r²SCAN+rVV10 predicts that a Se vacancy near the interface of amorphous HfO2 on monolayer WSe2 (depth 1.6 Å in the WSe2 monolayer from interface 1, 3 W neighbours) (remark: one site in one model; shallow levels aren't counted) has an energetically favored charge state with EF at the top of the valence band of monolayer WSe2 of 0.00 e and a thermodynamically stable charge state q at EF = Ec of monolayer WSe2 of -1 e.